Cd2I7Tl3 (Pbam, orthorhombic), (010) facet, film 7.4 angstroms in thickness; TASK; electron affinity χ: 2.62 eV
Fe5Co6Si (Immm), neutral Fe vacancy (site 2 of 3), 24-atom cell; HSE06; N(E) within ~0.4 eV of EF: 0.234 states/eV per atom; spin polarisation near the Fermi level: -3.78 %; total magnetic moment per cell: 45.99 μB; largest on-site spin moment: 3.247 μB
Ga2LaRh3 (P6/mmm, hexagonal), Hg incorporated on the Ga sublattice, 8.33% Hg-doped; HSE06; N(E) within ~0.4 eV of EF: 0.392 states/eV per atom
AgPt2Zn2 (P4/mbm, tetragonal), (100) facet, film 7.3 angstroms in thickness; HSE06 (remark: doubtful: the k-mesh, or the interpolation on it, may be too coarse); WF: 4.67 eV
L21 AlCo2Ti, Cr incorporated on the Ti sublattice, 1 out of 8; r2SCAN; lattice parameter a: 5.783 Å; average distance from the dopant site to its 8 nearest neighbors: 2.496 Å; relative change in mean atomic volume: -0.785 %
AlAs2Ga2P (Imm2, orthorhombic), (010) facet, film 5.9 angstroms in thickness; r2SCAN; IP: 5.46 eV
BaIn (Cmcm, orthorhombic); SG4 (remark: doubtful: it includes the strain energy of another functional's geometry); ΔEf: -0.45 eV per atom
Ba3SnCl2 (Immm), (100) surface, 9.5 Å film; r2SCAN; avg. NN distance rNN: 3.164 Å; slab thickness between the outermost nuclei: 7.497 Å; shortest interatomic distance: 3.088 Å
AgAl4Co2Ir (R-3m, rhombohedral), (11-20) facet, film 4.2 angstroms in thickness; r2SCAN; WF: 4.71 eV
Cu2HfSe3 (P-1, triclinic), Cl incorporated on the Se sublattice (next to 3 Cu and 3 Hf), 1 out of 12; HSE06 (remark: doubtful: it includes the strain energy of another functional's geometry); ΔE_sub: 1.15 eV
AuInSc, (11-20) surface slab, ca. 9 Å thick, outermost indium exchanged for gallium; PBEsol; WF: 4.17 eV
Fe5Ir (Cmmm), (100) surface, 8.1 Å film; LDA; magnetic moment: 2.18 μB/atom
Ir4Nb3Zn (P4/mmm, tetragonal), (110) facet, film 6.1 angstroms in thickness; HSE06 (remark: doubtful: it includes the strain energy of another functional's geometry); surface energy: 2.73 J m-2
Be2CdSe3 (Fdd2, orthorhombic), (010) facet, film 11.6 angstroms in thickness; HSE06; avg. NN distance rNN: 2.262 Å; slab thickness between the outermost nuclei: 9.901 Å; shortest interatomic distance: 2.134 Å
Ca2FeLaO6 (R-3, rhombohedral), neutral Ca on the La site, supercell size: 40 atoms, reference: pure elements; r2SCAN (remark: not the ground state); defect formation enthalpy ΔHf: 2.99 eV
In3GaP2As2 (Fmm2), neutral P vacancy, 32-atom cell; optB88-vdW; theoretical maximum gap around the Fermi energy: 0.359 eV; theoretical HOMO-LUMO energy gap ΔEHL: 0.000 eV
Al2Ir2La (P4/nmm, tetragonal), (100) facet, film 12.8 angstroms in thickness; optB88-vdW; WF: 4.13 eV
IrNb3 (Pm-3n, cubic), Zr incorporated on the Ir sublattice, 1 out of 8; r2SCAN; lattice parameter a: 5.174 Å; average distance from the dopant site to its 12 nearest neighbors: 2.942 Å; relative change in mean atomic volume: 1.402 %
FeKO3 (R-3m, rhombohedral); PBEsol; atomic volume: 12.6 Å3/atom
ScZrIn (P63/mmc), (10-10) surface, 13.0 Å film; rev-vdW-DF2 (remark: doubtful: the cells may differ in a second way, such as a distortion that only some of them made, so their differences needn't come from the stated change); N(E) within ~0.2 eV of EF: 1.417 states/eV per atom
InSbSTe2 (P1), neutral In vacancy (site 2 of 2), 30-atom cell, from the pure elements; HSE06+D3(BJ) (remark: doubtful: it includes the strain energy of another functional's geometry); defect formation enthalpy ΔHf: 2.46 eV
As2Ca3CdN2Zn2 (Pm, monoclinic); PET-MAD-S 1.6 (machine-learned potential); ΔEf: -0.80 eV per atom
AsBiSr3 (Pmmn, orthorhombic), (100) facet, film 9.6 angstroms in thickness; r2SCAN; theoretical min. direct gap: 0.675 eV
BiCa2Na3O6 (Fddd, orthorhombic), (001) facet, film 5.0 angstroms in thickness; LDA; IP: 3.76 eV